DFT results

1. C14H14F2N2NiO10S2 (space group P-1): r2SCAN+rVV10 shifted to the HSE06 gap refractive index for 589 nm light polarised at an angle of 22° to the b-axis 1.54, index of refraction at 31° to the a-axis for a wavelength of 589 nm 1.85, index of refraction at 589 nm for light polarized 24° from the c-axis 1.90
2. Ni7InP2 (space group I4/mmm): r2SCAN number of electrons in occupied 3d states per Ni atom 8.9, barycentre of the filled part of the Ni 3d band referenced to the Fermi energy -2.19 eV, number of electrons in occupied 5s states per In atom 1.3, barycentre of the filled part of the In 5s band referenced to the Fermi energy -6.97 eV, number of electrons in occupied 5p states per In atom 2.6, barycentre of the filled part of the In 5p band referenced to the Fermi energy -3.96 eV
3. Ti4SnPN2 (space group P-6m2): r2SCAN hyperbolic bandwidth 0.00 eV, mean imaginary part of the interband dielectric function from 800 to 2500 nm 34
4. Na4LiNi5O10 (space group C2/m): r2SCAN+U critical temperature for antiferromagnetic order 28 K, mean-field estimate of the ordering temperature 45 K, Weiss temperature 11 K, bandwidth of the spin-wave dispersion 49 meV, maximum spin wave speed c_max 4.6 km/s, minimum magnon velocity v_min 2.1 km/s
5. CoFe5(PO4)6 (space group R3): r2SCAN+U number of electrons in occupied 2p states per O atom 5.1, occupied O 2p band centre relative to the VBM -2.96 eV
6. RbBaCrCl6 (space group P-31c): r2SCAN+U+rVV10 average volume of rubidium atoms by Bader partitioning 28.3 Å³, average volume of barium atoms by Bader partitioning 29.0 Å³, average volume of chromium atoms by Bader partitioning 9.2 Å³, average volume of chlorine atoms by Bader partitioning 33.9 Å³
7. Ba3RhC4 (space group C2/m): r2SCAN ε_2^inter(0.5 eV) 5.3, ε_2^inter(0.75 eV) 1.3, ε_2^inter(1 eV) 1.9, ε_2^inter(1.25 eV) 4.2, ε_2^inter(1.5 eV) 6.3, ε_2^inter(2 eV) 10
8. WMnRu2 (space group Fm-3m): r2SCAN+SOC spin-only magnetisation 0.97 T
9. C6H12O14P2Zn (space group P-1): r2SCAN+rVV10 shear modulus μ 16.9 GPa, modulus of elasticity 42.4 GPa, ν 0.25, density ρ 2.30 g/cm3, bulk modulus B 24.7 GPa, A_U 2.0
10. Ag2Au4Zn5 (space group C2/m): r2SCAN ε_2^inter(0.5 eV) 143, ε_2^inter(0.75 eV) 83, ε_2^inter(1 eV) 51, ε_2^inter(1.25 eV) 37, ε_2^inter(1.5 eV) 23, ε_2^inter(2 eV) 11
11. YBi5 (space group Cmmm): r2SCAN+rVV10 ε_2^inter(0.5 eV) 92, ε_2^inter(0.75 eV) 61, ε_2^inter(1 eV) 52, ε_2^inter(1.25 eV) 49, ε_2^inter(1.5 eV) 37, ε_2^inter(2 eV) 24
12. PdAs2 (space group C2/c): r2SCAN average volume of palladium atoms by Bader partitioning 19.7 Å³, average volume of arsenic atoms by Bader partitioning 20.0 Å³